Crystal	Symmetry	System	Method	Remark	Result
CCHN(a) → CHC(a) + N(a) on CoSi2(110)-Co/Si	-	-	rev-vdW-DF2	this method missed its lab check	activation barrier from the adsorbed reactant 1.08 eV
ferroelectric orthorhombic HfO2	-	(Al_Hf + Ta_Hf) complex, charge -1, spin 1/2, about C1 symmetry, nucleus: Hf with 7 O at 2.03 to 2.29 Å, 3.46 Å from the atom with the most spin	PBEsol on HSE06 geometries	hardly checked against measurements for such a metal; the electron may be partly the host's own; the isotropic part lacks core polarization	isotropic ¹⁷⁷Hf hyperfine coupling a 5.24 MHz; axial ¹⁷⁷Hf hyperfine coupling b (A∥ = a + 2b) 0.29 MHz
Mo(PhEt)2 adsorbed on Mo(321) precovered with 0.6 PhEt per nm²	-	1.67 nm² cell, PhEt: ethylbenzene	rev-vdW-DF2	this method missed its lab check on clean surfaces; an adsorbate's ring lies on the surface, and has nearly left its metal	adsorption energy (negative if bound) -5.55 eV; change in adsorption energy from the clean surface (positive if weaker) 0.20 eV
chlorine-passivated Si0.5Ge0.5(100)-2×1 surface (one Cl on each dimer atom)	-	surface Si atom (bonded to Cl and Si, and to 2 O of the adsorbate; 1.6 Å below the adsorbate-free surface's top heavy atom) beside reacted RuO4 (split into O2Ru (on Ge and Si), O (on Ge and Si) and O (on Si)), coverage 0.82 per nm²	r2SCAN on r2SCAN+rVV10 geometries	one random arrangement of the alloy; other products may be lower	Bader charge of Si (ground state) 2.08 e; Bader charge of Si (with the core hole, counting its charge) 1.79 e
reaction TiI4(g) + Si3H8(g) → TiSi2(s) + SiI4(g) + 4 H2(g)	-	-	ωB97M-V with measured sublimation enthalpies and rev-vdW-DF2's formation energy of the solid	this method missed its lab check	reaction enthalpy at 298 K -1.75 eV
HfO4Zr	Pc, monoclinic	(Ta_Hf + Y_Zr) complex, polar orthorhombic phase, Hf and Zr in alternate (001) planes, charge +1, spin 1/2, about C1 symmetry, nucleus: O with 2 Hf at 2.11 to 2.16 Å, 1 Y at 2.38 Å and 1 O at 2.39 Å, with the most spin	r2SCAN on HSE06 geometries	a lower, rearranged state exists; in a test radical the isotropic part was over 25% off the all-electron value	isotropic ¹⁷O hyperfine coupling a -78.4 MHz; axial ¹⁷O hyperfine coupling b (A∥ = a + 2b) -90.1 MHz
am-SiO2 with a surface OH concentration of 4.1 per nm²	-	O atom (in a molecule with no bond to the surface; bonded to C; accepting 2 H bonds from O) of intact adsorbed HCHO, coverage 0.69 per nm²	HSE06 ΔSCF on r2SCAN+rVV10 geometries	its lab check passed, but had no case like this; one small patch, and a learned potential made the glass; the surface is metastable, as it has a lower form; at best metastable, as a reacted form is lower; less sure, as electrons probably drifted into a level that the hole pulls down	core-level O 1s binding energy (from the vacuum level of the adsorbate-free surface, calibrated to one measured line) 539.69 eV; core-level O 1s binding-energy shift (relative to the substrate's own line) 1.52 eV
c-Si	-	(Au_Si + Cr_i) complex, net spin 3 μB at charge 0 and 4 μB at charge -1	HSE06	from an extrapolated curve; such barriers missed their lab check, and real ones can be far lower	classical capture barrier from the configuration-coordinate curves (electron capture at charge 0) 0.00 eV; classical capture barrier from the configuration-coordinate curves (hole capture at charge -1) 1.56 eV
O4SiZr	I41/amd, tetragonal	W_Si	DD-RSH-CAM	-	distance from the W atom to its nearest neighbour, O (charge +2) 1.74 Å; displacement of the W atom from the lattice site (charge +2) 0.00 Å; distance from the W atom to its nearest neighbour, O (charge +1) 1.79 Å; displacement of the W atom from the lattice site (charge +1) 0.00 Å; distance from the W atom to its nearest neighbour, O (charge 0) 1.84 Å; displacement of the W atom from the lattice site (charge 0) 0.03 Å
single H substituting for one O in amorphous Sn–Zn oxide of composition Sn:Zn = 2:1	-	mean over sites, Fermi level at the conduction band minimum, against ½O2 and ½H2	r2SCAN	a learned potential made the glass; not checked against measurements	formation energy (charge +1) 2.71 eV
amorphous In-Zn oxide (In:Zn = 2:1)	-	O atom (neighbours Zn at 2.18 Å (which has 4 O), In at 2.21 Å (6 O), In at 2.23 Å (5 O), In at 2.28 Å (6 O)), defect-free, quenched sample 5, 1 eV broadening, energy scale calibrated to ZnO's measured peak	r2SCAN with half a core hole	such values missed their lab check; a learned potential made the glass	onset of the O K-edge absorption (where the cross-section reaches 0.25 Mb) 530.91 eV; centroid of the O K-edge absorption (over 528 to 548 eV) 538.21 eV; peak energy of the O K-edge absorption (1st of 2 peaks) 533.1 eV; peak energy of the O K-edge absorption (2nd of 2 peaks) 538.0 eV
4H-CSi	P63mc, hexagonal	(Al_Si + Cl_C) complex, 4H polytype, charge -1, spin 1/2, on the hexagonal site of C and the quasi-cubic site of Si, about C1 symmetry, nucleus: Si with 4 C at 1.88 to 1.90 Å, 2.65 Å from the atom with the most spin	PBEsol on HSE06 geometries	rough, as it's sensitive to the k-mesh; the isotropic part lacks core polarization	isotropic ²⁹Si hyperfine coupling a -32.7 MHz; axial ²⁹Si hyperfine coupling b (A∥ = a + 2b) -1.48 MHz